At the DFT-r2SCAN level, the bcc W(110) / 4 atomic planes of bcc Ta(110) / fcc Cu(111) junction (listed from the bottom up, matched at 7:7:9 surface cells, strained by up to 3.8%, each crystal's close-packed rows turned from the last one's by 0° then 6°) (remark: an idealized interface) shows a lower tungsten net Bader charge per unit area of -3.1 e/nm², a Bader net charge per nm² of interface, Ta of 7.0 e/nm² and a net charge per unit area of the top Cu from Bader analysis of -3.9 e/nm².
At the DFT-r2SCAN level, the bcc W(110) / Ti-terminated C49 TiSi2(010) junction (listed from the bottom up, matched at 9:5 surface cells, strained by up to 1.8%, close-packed rows parallel) (remark: an idealized interface; a lower structure may exist) shows a lower tungsten net Bader charge per unit area of -0.9 e/nm² and a net areal Bader charge of the upper TiSi2 layer of 0.9 e/nm².
According to DFT-r2SCAN, the bcc W(110) / Mo-terminated A15 Mo3Si(001) junction (listed from the bottom up, matched at 20:6 surface cells, strained by up to 1.7%, each crystal's close-packed rows turned from the last one's by 10°) (remark: an idealized interface; a lower structure may exist) has a lower tungsten net Bader charge per unit area of -0.3 e/nm² and a net areal Bader charge of the upper Mo3Si layer of 0.3 e/nm².
According to DFT-r2SCAN, the bcc W(110) / Si-terminated fluorite NiSi2(111) junction (listed from the bottom up, matched at 15:8 surface cells, strained by up to 2%, each crystal's close-packed rows turned from the last one's by 5°) (remark: an idealized interface) has a lower tungsten net Bader charge per unit area of 1.9 e/nm² and a net areal Bader charge of the upper NiSi2 layer of -1.9 e/nm².
According to DFT-r2SCAN, the W(110)/CoSi(001) contact (bcc W, B20 CoSi) (listed from the bottom up, matched at 8:3 surface cells, strained by up to 1.9%, each crystal's close-packed rows turned from the last one's by 10°) (remark: an idealized interface) has a lower tungsten net Bader charge per unit area of 2.3 e/nm² and a net areal Bader charge of the upper CoSi layer of -2.3 e/nm².
According to DFT-r2SCAN, the bcc W(110) / 7 atomic planes of Ti-terminated rock-salt TiN(111) / bcc W(110) junction (listed from the bottom up, matched at 10:9:10 surface cells, strained by up to 1.3%, close-packed rows parallel) (remark: an idealized interface) has a lower tungsten net Bader charge per unit area of -6.5 e/nm², an electrons lost per unit area by the TiN (Bader analysis, negative if gained) of 12.9 e/nm² and a net charge per unit area of the top W from Bader analysis of -6.5 e/nm².
According to DFT-r2SCAN, the bcc W(110) / 1 atomic plane of hcp Ti(0001) / bcc W(110) junction (listed from the bottom up, matched at 15:14:15 surface cells, strained by up to 1.3%, close-packed rows parallel) (remark: an idealized interface; a layer is distorted or partly rebuilt) has a lower tungsten net Bader charge per unit area of -6.8 e/nm², a Bader net charge per nm² of interface, Ti of 13.7 e/nm² and a net charge per unit area of the top W from Bader analysis of -6.8 e/nm².
According to DFT-r2SCAN, the bcc W(110) / 4 atomic planes of bcc Ta(110) / hcp Ru(0001) junction (listed from the bottom up, matched at 5:5:6 surface cells, strained by up to 2.7%, each crystal's close-packed rows turned from the last one's by 0° then 19°) (remark: an idealized interface) has a lower tungsten net Bader charge per unit area of -3.1 e/nm², a Bader net charge per nm² of interface, Ta of 8.1 e/nm² and a net charge per unit area of the top Ru from Bader analysis of -4.9 e/nm².
At the DFT-r2SCAN level, the bcc W(110) / about 10 Å of melt-quenched W5Si3 / bcc W(110) junction (the lowest in energy of 3 small samples, listed from the bottom up, close-packed rows parallel) (remark: a learned potential made the glass; the film has at least partly crystallized) shows a lower tungsten net Bader charge per unit area of 0.7 e/nm², an electrons lost per unit area by the W5Si3 (Bader analysis, negative if gained) of -1.6 e/nm² and a net charge per unit area of the top W from Bader analysis of 1.0 e/nm².
According to DFT-r2SCAN, the bcc W(110)/fcc Ir(111) interface (listed from the bottom up, matched at 14:15 surface cells, strained by up to 1.4%, each crystal's close-packed rows turned from the last one's by 11°) (remark: an idealized interface) has a lower tungsten net Bader charge per unit area of 5.2 e/nm² and a net charge per unit area of the top Ir from Bader analysis of -5.2 e/nm².
According to DFT-r2SCAN, the W(110)/TaSi2(0001) contact (bcc W, C40 TaSi2) (listed from the bottom up, matched at 11:4 surface cells, strained by up to 1.9%, each crystal's close-packed rows turned from the last one's by 11°) (remark: an idealized interface) has a lower tungsten net Bader charge per unit area of 0.5 e/nm² and a net areal Bader charge of the upper TaSi2 layer of -0.5 e/nm².
According to DFT-r2SCAN, the bcc W(110)/melt-quenched W2B/bcc W(110) junction with a W2B thickness of about 10 Å (the lowest in energy of 3 small samples, listed from the bottom up, close-packed rows parallel) (remark: a learned potential made the glass; the film has reacted with the leads) has a lower tungsten net Bader charge per unit area of 2.7 e/nm², an electrons lost per unit area by the W2B (Bader analysis, negative if gained) of -4.7 e/nm² and a net charge per unit area of the top W from Bader analysis of 2.0 e/nm².